compound	symmetry	case	method	remark	result
B4InSb5	#8	-	r²SCAN	-	density of states within about 0.4 eV of the Fermi level 0.090 states/eV per atom
AlInPSb(11-20) surface	#160	film thickness 10.5 Å	HSE06	-	theoretical smallest direct gap 1.417 eV
La2O7Zr2	#227	-	HSE06	-	theoretical widest gap near the Fermi level 5.661 eV; theoretical gap between filled and empty levels 5.661 eV
As2BaCaCd(010) surface	#36	film thickness 8.8 Å	PET-OMat-S (machine-learned potential)	-	surface energy 0.53 J/m²
Cs2TlVF6	-	(110) film, about 13 Å thick, with Br for the outermost F	HSE06	-	magnetic moment 0.20 μB per atom
AsIn4P2Sb	#25	Bi-for-P substitution (site 3 of 3), 1 of 8 replaced	HSE06	doubtful	theoretical gap between filled and empty levels 0.132 eV
LaRbSe2	#166	Br-for-Se substitution, Br doping level: 3.12%	HSE06	-	theoretical widest gap near the Fermi level 2.976 eV; theoretical gap between filled and empty levels 0.000 eV
Ca5Mg4Y(110) surface	#123	film thickness 10.9 Å	PBEsol	-	surface energy 0.62 J/m²
NbV2	#194	-	MACE-MPA-0 (machine-learned potential)	-	bulk modulus 184 GPa
Fe10Si2Zr	#12	Ga-for-Si substitution, 1 of 4 replaced	r²SCAN	-	density of states within about 0.4 eV of the Fermi level 0.550 states/eV per atom; spin polarisation near the Fermi level -20.75 %; net spin moment of the cell 47.43 μB; largest spin moment on one atom 2.889 μB
Ga2Mn2Sn	#164	-	optPBE-vdW	-	magnetic moment 0.91 μB per atom
AsGeRu2Sr(100) surface	#107	film thickness 8.5 Å	r²SCAN	-	density of states within about 0.2 eV of the Fermi level 0.705 states/eV per atom
CaLa3Rh4Sn8	#8	-	r²SCAN	-	volume 23.5 Å³ per atom
ordered Sr0.5Ca0.5Te2	#125	-	HSE06	-	theoretical smallest direct gap 1.706 eV
Mo3Se2Te6W	#8	neutral Se vacancy defect (site 1 of 2), 24 atoms/cell	r2SCAN+rVV10	-	mean outward shift of the defect site's first shell of neighbours -0.017 Å; largest shift of a host atom 0.058 Å
AlSc3Te6	#148	-	SCAN+rVV10	-	electron effective mass 0.53 electron masses